compound  space group  system  functional  remark  result
Co₄SiGe  P4/mmm, tetragonal  -  WC  doubtful  spin polarisation near the Fermi level -19.06 %; largest spin moment on one atom 0.198 μB
FePdPt₂  P4/mmm, tetragonal  +1.5% uniaxial deformation along [110], cell otherwise fixed  DFT (r2SCAN)  doubtful  spin polarisation near the Fermi level -43.76 %
Li₂CdTi₆C₃  Cm, monoclinic  -  hybrid DFT (HSE06)  -  spin polarisation near the Fermi level -30.59 %; largest spin moment on one atom 0.125 μB; energy of mixing from LiTi2C and CdTi2C in the R3m structure -35.66 meV/atom
Mn₂CoSn  F4̄3m, cubic  +1% (111) biaxial strain  AM05  doubtful: the run may have ended in a false, metastable or unconverged electronic or spin state  spin polarisation near the Fermi level -59.36 %; largest spin moment on one atom 3.304 μB